DFT results

Formula, Symmetry, Functional, Result
Na2Se2, P63/mmc, r2SCAN+rVV10 shifted to the HSE06 gap, static refractive index n(0) 2.24; optical permittivity ε_opt 5.00; n at 589 nm 2.37; static electronic birefringence 0.592; birefringence Δn at 589 nm 1.062; direct absorption edge (α = 1 μm⁻¹) 1.43 eV
AgScNpSe4, Imma, r2SCAN+rVV10 shifted to the HSE06 gap, static refractive index n(0) 2.75; optical permittivity ε_opt 7.57; n at 589 nm 3.28; static electronic birefringence 0.106; birefringence Δn at 589 nm 0.205; direct absorption edge (α = 1 μm⁻¹) 1.96 eV
BrClFr, I4/mmm, r2SCAN+rVV10 shifted to the HSE06 gap, static refractive index n(0) 1.94; optical permittivity ε_opt 3.75; n at 589 nm 2.11; static electronic birefringence 0.847; birefringence Δn at 589 nm 1.210; direct absorption edge (α = 1 μm⁻¹) 3.29 eV
F₅Rb₂Ti, Immm, r2SCAN+U shifted to the HSE06 gap, static refractive index n(0) 1.44; optical permittivity ε_opt 2.08; n at 589 nm 1.45; static electronic birefringence 0.021; birefringence Δn at 589 nm 0.022; Abbe number 75
F₄GaSn, C2/m, r2SCAN shifted to the HSE06 gap, static refractive index n(0) 1.75; optical permittivity ε_opt 3.08; n at 589 nm 1.80; static electronic birefringence 0.065; birefringence Δn at 589 nm 0.077; Abbe number 22
KHS₂O₇ (potassium hydrogen disulfate), P2₁/c, r2SCAN shifted to the HSE06 gap, static refractive index n(0) 1.54; optical permittivity ε_opt 2.37; n at 589 nm 1.55; static electronic birefringence 0.034; birefringence Δn at 589 nm 0.035; Abbe number 80
AlH₂P₃O₁₀·2H₂O, P2/c, r2SCAN+rVV10 shifted to the HSE06 gap, static refractive index n(0) 1.53; optical permittivity ε_opt 2.35; n at 589 nm 1.54; static electronic birefringence 0.035; birefringence Δn at 589 nm 0.036; Abbe number 94
NaO₁₁V₆, Cmc2₁, r2SCAN+U shifted to the HSE06 gap, static refractive index n(0) 2.85; optical permittivity ε_opt 8.14; n at 589 nm 2.82; static electronic birefringence 0.497; birefringence Δn at 589 nm 0.204; direct absorption edge (α = 1 μm⁻¹) 1.45 eV
C₁₆H₁₆ClMnN₂O₃, P2₁, r2SCAN+rVV10 shifted to the HSE06 gap, static refractive index n(0) 1.83; optical permittivity ε_opt 3.36; n at 589 nm 1.90; static electronic birefringence 0.391; birefringence Δn at 589 nm 0.444; Abbe number 17
H₈LiN₃, C222₁, r2SCAN+rVV10 shifted to the HSE06 gap, static refractive index n(0) 1.57; optical permittivity ε_opt 2.46; n at 589 nm 1.59; static electronic birefringence 0.048; birefringence Δn at 589 nm 0.059; Abbe number 42
O₉P₃RbZn, R32, r2SCAN shifted to the HSE06 gap, static refractive index n(0) 1.51; optical permittivity ε_opt 2.28; n at 589 nm 1.52; static electronic birefringence 0.020; birefringence Δn at 589 nm 0.021; Abbe number 79
C₁₀H₂₂N₄S₂, P2₁/c, r2SCAN+rVV10 shifted to the HSE06 gap, static refractive index n(0) 1.68; optical permittivity ε_opt 2.81; n at 589 nm 1.70; static electronic birefringence 0.173; birefringence Δn at 589 nm 0.193; Abbe number 35